DFT results

EuOs4Sb12 [Im-3, no. 204]; r²SCAN; volume 24.2 Å³/atom
CaY2PPo2 [P-3m1, no. 164]; r²SCAN+rVV10; volume 28.7 Å³/atom